Within r²SCAN, the (11-20) face of hexagonal rubidium nickel tribromide (RbNiBr3) in P63/mmc, no. 194 (film 14.5 angstroms in thickness) (remark: not the ground state) is found to have a magnetic moment of 0.40 μ_B/atom.